According to transition-state theory on optB88-vdW//r2SCAN+rVV10, MoO2Cl2 adsorbed on a full inhibitor layer of phenylphosphonic acid (bound by PhPO3H2 + OH* → PC6H6O3* + H2O; 3.4 per nm²), less one molecule per cell, on amorphous SiO2 with 4.1 OH per nm² (1.45 nm² cell, gas at 10 Pa) (remark: not checked against measurements; one patch of a glass that a learned potential made; the slab has a lower form; with estimated vibrations) has a log10(equilibrium coverage) of the molecularly adsorbed species at 400 °C, as a fraction of sites and with reactions neglected of -3.5. At the transition-state theory on HSE06-D3(BJ)//r2SCAN+rVV10 level, aniline adsorbed on chlorinated monoclinic HfO₂(-111) slab with a terminal Cl density of 2.3 nm⁻² and a bridging Cl density of 6.9 nm⁻² (surface cell area 1.31 nm², p = 10 Pa) (remark: not checked against measurements; includes the strain of a crowded layer) shows a log10(equilibrium coverage) of the molecularly adsorbed species at 250 °C, as a fraction of sites and with reactions neglected of -6.6. According to transition-state theory on r2SCAN+rVV10, MoO2Cl2 adsorbed on a full inhibitor layer of CF3C2H4SH (bound by CF3C2H4SH → C3H4SF3* + ½ H2; 5.9 per nm²), less one molecule per cell, on clean Mo(110) surface (surface cell area 1.54 nm², p = 10 Pa) (remark: not checked against measurements; it binds more strongly between the inhibitors; the reference layer relaxed to a lower form; with estimated vibrations) has a log10(equilibrium coverage) of the molecularly adsorbed species at 400 °C, as a fraction of sites and with reactions neglected of -9.9. According to transition-state theory on rev-vdW-DF2//r2SCAN+rVV10, MoCl5 adsorbed on a full inhibitor layer of phenol (bound by phenol → C6H5O* + H*; 1.7 per nm²), less one molecule per cell, on a-Si₃N₄ with 4.3 NH₂/nm² and 4.3 NH/nm² (surface cell area 1.16 nm², p = 10 Pa) (remark: not checked against measurements; its electronic state is in doubt; one patch of a glass that a learned potential made; the slab has a lower form; with estimated vibrations) has a log10(equilibrium coverage) of the molecularly adsorbed species at 400 °C, as a fraction of sites and with reactions neglected of -5.1. At the transition-state theory on r2SCAN+rVV10 level, MoCl5 adsorbed on a full inhibitor layer of ethanol (bound by EtOH + OH* → C2H5O* + H2O; 4.5 per nm²) on hydroxylated m-ZrO₂(-111) with 4.5 × 10¹⁴ bridging OH/cm² (surface cell area 1.33 nm², p = 10 Pa) (remark: not checked against measurements; with estimated vibrations) shows a log10(equilibrium coverage) of the molecularly adsorbed species at 400 °C, as a fraction of sites and with reactions neglected of -8.7. At the transition-state theory on optB88-vdW//r2SCAN+rVV10 level, tricarbonyl(trimethylenemethane)ruthenium adsorbed on a full inhibitor layer of octylphosphonic acid (bound by OctPO3H2 → PC8H18O3* + ½ H2; 5.0 per nm²) on bare (100) face of TiN (surface cell area 1.78 nm², p = 10 Pa) (remark: not checked against measurements; with estimated vibrations) shows a log10(equilibrium coverage) of the molecularly adsorbed species at 250 °C, as a fraction of sites and with reactions neglected of -9.3. According to transition-state theory on optB88-vdW//r2SCAN+rVV10, MoCl5 adsorbed on a full inhibitor layer of pinacolborane (bound by HBpin → BC6H12O2* + ½ H2; 2.7 per nm²), less one molecule per cell, on bare W(110) (1.48 nm² cell, gas at 10 Pa) (remark: not checked against measurements; with estimated vibrations) has a log10(equilibrium coverage) of the molecularly adsorbed species at 400 °C, as a fraction of sites and with reactions neglected of 0.0. At the transition-state theory on ωB97M-V//r2SCAN+rVV10 level, bis(ethylcyclopentadienyl)ruthenium adsorbed on a full inhibitor layer of aniline (bound by aniline → aniline*; 0.9 per nm²) on F-terminated amorphous Al₂O₃ (7.2 F nm⁻²) (surface cell area 1.11 nm², p = 10 Pa) (remark: not checked against measurements; one patch of a glass that a learned potential made; the slab has a lower form; with estimated vibrations) shows a log10(equilibrium coverage) of the molecularly adsorbed species at 250 °C, as a fraction of sites and with reactions neglected of -5.7. According to transition-state theory on rev-vdW-DF2//r2SCAN+rVV10, bis(ethylcyclopentadienyl)ruthenium adsorbed on germanium (100) surface, 2×1 dimer reconstruction, with one hydrogen atom on each dimer atom (surface cell area 1.28 nm², p = 10 Pa) (remark: not checked against measurements) has a log10(equilibrium coverage) of the molecularly adsorbed species at 250 °C, as a fraction of sites and with reactions neglected of -8.2. According to transition-state theory on rev-vdW-DF2//r2SCAN+rVV10, tetrakis(dimethylamido)hafnium adsorbed on a full inhibitor layer of 3-hexyne (bound by hexyne + H* → C6H11*; 2.7 per nm²), less one molecule per cell, on native oxide of molybdenum, modeled as amorphous MoO₃ with 4.1 OH per nm² (surface cell area 1.46 nm², p = 10 Pa) (remark: not checked against measurements; one patch of a glass that a learned potential made; with estimated vibrations) has a log10(equilibrium coverage) of the molecularly adsorbed species at 250 °C, as a fraction of sites and with reactions neglected of -7.0. According to transition-state theory on rev-vdW-DF2//r2SCAN+rVV10, HfCl4 adsorbed on a full inhibitor layer of phenol (bound by phenol → C6H5O* + ½ H2; 4.7 per nm²) on clean Cu(111) surface (surface cell area 1.48 nm², p = 10 Pa) (remark: not checked against measurements; with estimated vibrations) has a log10(equilibrium coverage) of the molecularly adsorbed species at 250 °C, as a fraction of sites and with reactions neglected of -10.1. According to transition-state theory on optB88-vdW//r2SCAN+rVV10, triisobutylaluminium adsorbed on a full inhibitor layer of aniline (bound by aniline → C6H6N* + ½ H2; 1.9 per nm²), less one molecule per cell, on bare Ru(0001) (1.57 nm² cell, gas at 10 Pa) (remark: not checked against measurements; with estimated vibrations) has a log10(equilibrium coverage) of the molecularly adsorbed species at 250 °C, as a fraction of sites and with reactions neglected of 0.0. According to transition-state theory on optB88-vdW//r2SCAN+rVV10, bis(ethylcyclopentadienyl)ruthenium adsorbed on a full inhibitor layer of butylphosphonic acid (bound by BuPO3H2 → PC4H10O3* + ½ H2; 5.4 per nm²) on clean Co(0001) surface (surface cell area 1.47 nm², p = 10 Pa) (remark: not checked against measurements; with estimated vibrations) has a log10(equilibrium coverage) of the molecularly adsorbed species at 250 °C, as a fraction of sites and with reactions neglected of -8.8. According to transition-state theory on r2SCAN+rVV10, bis(ethylcyclopentadienyl)ruthenium adsorbed on a full inhibitor layer of bis(dimethylamino)dimethylsilane (bound by SiMe2(NMe2)2 + H* → SiC4H12N* + C2H7N; 1.9 per nm²), less one molecule per cell, on model Ru native oxide: disordered RuO₂ overlayer on Ru(0001), 3.8 OH per nm² (surface cell area 1.57 nm², p = 10 Pa) (remark: not checked against measurements; its electronic state is in doubt; one patch of a glass that a learned potential made; with estimated vibrations) has a log10(equilibrium coverage) of the molecularly adsorbed species at 250 °C, as a fraction of sites and with reactions neglected of -6.9. At the transition-state theory on HSE06-D3(BJ)//r2SCAN+rVV10 level, HfCl4 adsorbed on a full inhibitor layer of 3-hexyne (bound by hexyne + H* → C6H11*; 2.8 per nm²) on Cu native-oxide surrogate, Cu₂O(100) with 5.6 bridging OH per square nanometer (surface cell area 1.43 nm², p = 10 Pa) (remark: not checked against measurements; it binds more strongly between the inhibitors; with estimated vibrations) shows a log10(equilibrium coverage) of the molecularly adsorbed species at 250 °C, as a fraction of sites and with reactions neglected of -0.6. At the transition-state theory on optB88-vdW//r2SCAN+rVV10 level, bis(ethylcyclopentadienyl)ruthenium adsorbed on a full inhibitor layer of (dimethylamino)trimethylsilane (bound by SiMe3(NMe2) + H* → SiC3H9* + C2H7N; 2.8 per nm²), less one molecule per cell, on wurtzite CoO(0001) with 5.7 bridging OH per nm² (a model of cobalt's native oxide) (1.40 nm² cell, gas at 10 Pa) (remark: not checked against measurements; this method nearly closes the oxide's gap; with estimated vibrations) shows a log10(equilibrium coverage) of the molecularly adsorbed species at 250 °C, as a fraction of sites and with reactions neglected of -3.8.